Ba2NiF6, (0001) film, about 9 Å thick (on the ordered crystal's own axes), with Sr for the outermost Ba by HISS -> calculated VBM–CBM gap 7.35 eV
CsPb₂F₅ (space group No. 139), neutral fluorine monovacancy (VF) (2-fold site), 32-atom cell by HSE06 -> calculated largest energy gap near the Fermi level 1.948 eV, calculated HOMO-LUMO energy gap ΔEHL 1.190 eV, net spin magnetisation per cell 1 μB
CuGaAl (space group No. 129) by PET-OMat-S (machine-learned potential) -> bulk elastic modulus 85 GPa
Ti₄As₃ (space group No. 220), vanadium incorporated on the titanium sublattice, 1 in 16 by HISS (remark: doubtful: the cell isn't fully relaxed) -> average DOS within approximately ±0.4 eV of the Fermi level 0.512 states/eV per atom